Task: estimate the DFT-r2SCAN result for intermetallic SrNi2Ga2 (Fddd).
Answer: rigidity modulus 13 GPa and elastic modulus (E) 38 GPa

Q: What does DFT-r2SCAN give for interstitial F in MoZn7 (Fm-3m)?
A: The F-induced change in net cell magnetic moment (one atom added) is 0.00 μB.

Q: What does DFT-r2SCAN give for magnesium rhodium sulfide (MgRh2S4) (Fd-3m)?
A: The bulk elastic modulus is 107 GPa.

Task: estimate the DFT-r2SCAN result for the (100) surface of lithium erbium tungsten oxide (LiErW2O8) (P2/c).
Answer: E_surf 0.5 J m-2

Task: estimate the r²SCAN, of the electrons alone, at long wavelengths result for α-molybdenum(VI) oxide.
Answer: birefringence Δn 0.370 and index of refraction 2.227
Experiment gives it a refractive index of 2.3.

Task: estimate the DFT-r2SCAN result for Pd3Tl2P (Cmcm).
Answer: average volume per atom 19 Å³/atom

Task: estimate the r²SCAN+U+rVV10 result for vanadium(III) oxide chloride (Pmmn).
Answer: energy barrier for interlayer sliding 4.43 meV/Å²

Q: What does DFT-r2SCAN give for a (010)-oriented Zr3GeSi surface (Cmmm)?
A: The E_surf is 2.2 J m-2.

Task: estimate the DFT-r2SCAN result for the (120) surface of thallium copper tin telluride (Tl2Cu2SnTe4) (Fmm2).
Answer: E_surf 0.2 J m-2

Q: What does r²SCAN+rVV10 give for the (100) surface of Zn (Fm-3m)?
A: The work function Φ is 4.2 eV.
As measured, Zn (P63/mmc) has a work function of 4.33 eV (relatively uncertain value, photoemission).

Task: estimate the DFT-r2SCAN result for the (100) surface of B2 HfRu (Pm-3m).
Answer: E_surf 2.7 J m-2

Q: What does r²SCAN+rVV10 give for a neutral Bi vacancy in KAg2BiS3 (P-1) (Bi-rich)?
A: The formation energy E_f is 2.6 eV.

Task: estimate the DFT-r2SCAN result for rubidium sodium yttrium chloride (Rb2NaYCl6) (Fm-3m).
Answer: calculated band gap 5.7 eV

Task: estimate the DFT-PBEsol result for a (02-21)-oriented LiTaTeO6 surface (R3) (remark: may be polar).
Answer: E_surf 1.3 J m-2

Q: What does an optimally tuned hybrid (PBE-based) give for indium gallium selenide (InGaSe2) (P3m1)?
A: The tuned SR EXX fraction is 25.1 % and the mean-square spread of the Wannier orbital chosen for optimal tuning is 2.85 Å².

Q: What does r²SCAN+rVV10 give for calcium lanthanum antimonide (CaLa2Sb2) (P4/mbm)?
A: The average volume per atom is 32 Å³/atom.

Q: What does DFT-HSE06 give for magnesium molybdenum oxide (Mg4Mo2O9) (C2/c)?
A: The calculated minimum vertical gap between the valence and conduction bands is 1.92 eV and the calculated density is 4.53 g/cm³.

Q: What does DFT-HSE06 give for Be15HgGe16P32 (P-4)?
A: The magnetic moment per atom is 0.0 Bohr magnetons per atom.

Task: estimate the r²SCAN, for its lowest face result for lanthanum nickel zinc silicide (La2Ni4ZnSi3) (P-4m2).
Answer: surface energy γ 1.30 J m-2 and WF 3.50 eV

Task: estimate the DFT-HSE06 result for bismuth copper palladium selenide (BiCuPdSe3) (P212121).
Answer: calculated minimum vertical gap between the valence and conduction bands 1.06 eV and calculated band gap in the presence of spin-orbit coupling 0.83 eV

Q: What does DFT-r2SCAN give for intermetallic Pr6Zn5 (Immm)?
A: The rigidity modulus is 23 GPa and the elastic modulus (E) is 59 GPa.

Task: estimate the r²SCAN+rVV10 result for the (101) surface of yttrium zirconium silicide (Y2Zr3Si4) (P41212).
Answer: work function Φ 4.2 eV

Task: estimate the DFT-r2SCAN result for the (211) surface of lanthanum platinum selenide (LaPt3Se4) (Pm-3n).
Answer: r2SCAN molecular adsorption energy of CH4 -0.29 eV

Q: What does DFT-r2SCAN give for a (110)-oriented intermetallic Zr2Zn3Ga surface (Fmmm)?
A: The work function Φ is 4.0 eV.